Computed values

the magnesium nickel thorium nitride MgNiTh2N4 (Pmm2) was studied in MACE-MPA-0 (machine-learned potential) (remark: doubtful: it relaxed to a cell whose proportions differ from the given one's by over 8%), where its lowest zone-center optical phonon frequency (negative if imaginary) equals -110.8 cm⁻¹.
Within PBEsol, the Hf-Pb compound Hf2Pb (Cmcm) is found to have a lowest zone-center optical phonon frequency (negative if imaginary) of 66.49 cm⁻¹.